Calculated properties

We ran transition-state theory on optB88-vdW//r2SCAN+rVV10 on the reaction Ru(acac)2* + H2 → RuH(acac)* + Hacac on AlN(0001), with NH2 on three in four of the top Al atoms and NH3 on the rest, carrying the product of N-H* + Ru(acac)3 → N-Ru(acac)2* + Hacac (10 Pa gas pressure, 1.00 nm² cell) (remark: not checked against measurements; a lower path may exist; the polar slab has an unscreened field; the precursor's own reaction is doubtful) and found that its Arrhenius activation energy of the reaction from the adsorbed state (250 °C) is 1.02 eV, its log10 of the rate constant of the reaction from the adsorbed state in s⁻¹ (250 °C) is 0.5 and its log10 of the reaction probability per collision (250 °C) is -12.5. When the reaction Ru(tmm)(CO)3 → RuC7H6O3* (in which the surface's O-H bond parts; Ru(tmm)(CO)3 = tricarbonyl(trimethylenemethane)ruthenium) on OH-covered m-HfO2(-111) (terminal hydroxyls: 2.3 nm⁻², bridging hydroxyls: 2.3 nm⁻²) (10 Pa gas pressure, 1.31 nm² cell) is calculated with transition-state theory on HSE06-D3(BJ)//r2SCAN+rVV10 (remark: r2SCAN+rVV10 missed its lab check on sticking probabilities), the Arrhenius activation energy of the reaction from the adsorbed state (250 °C) is 0.72 eV, the log10 of the rate constant of the reaction from the adsorbed state in s⁻¹ (250 °C) is 4.7, the log10 of the reverse rate constant in s⁻¹ (250 °C) is 5.6 and the log10 of the forward rate per site in s⁻¹, ignoring the reverse reaction (250 °C) is -1.0. We ran transition-state theory on optB88-vdW//r2SCAN+rVV10 on the reaction C11H19O2* + H2 → Hthd + H* at a full inhibitor layer of 2,2,6,6-tetramethyl-3,5-heptanedione (enol) (bound by Hthd → C11H19O2* + ½ H2; 1.3 per nm²) on bare Mo(110) slab (10 Pa gas pressure, 1.54 nm² cell) (remark: r2SCAN+rVV10 missed its lab check on layers' densities and losses; a bond of the adsorbed molecule is much longer than in the gas; a higher saddle may lie on the way) and found that its Arrhenius activation energy of the reaction from the adsorbed state (250 °C) is 1.10 eV and its log10 of the rate constant of the reaction from the adsorbed state in s⁻¹ (250 °C) is 1.7. When the reaction C4H7O2* + H2 → nPrCOOH + H* at a full inhibitor layer of butanoic acid (bound by nPrCOOH → C4H7O2* + ½ H2; 5.6 per nm²) on bare TiN(100) slab (10 Pa gas pressure, 1.78 nm² cell) is calculated with transition-state theory on optB88-vdW//r2SCAN+rVV10 (remark: r2SCAN+rVV10 missed its lab check on layers' densities and losses; other bonds change too), the Arrhenius activation energy of the reaction from the adsorbed state (250 °C) is 2.61 eV, the log10 of the rate constant of the reaction from the adsorbed state in s⁻¹ (250 °C) is -15.1, the log10 of the reverse rate constant in s⁻¹ (250 °C) is 3.9, the Arrhenius activation energy of desorption of the gaseous product (250 °C) is 1.48 eV, the log10 of the rate constant of desorption of the gaseous product in s⁻¹ (250 °C) is 5.1 and the log10 of the reaction probability per collision (250 °C) is -27.2.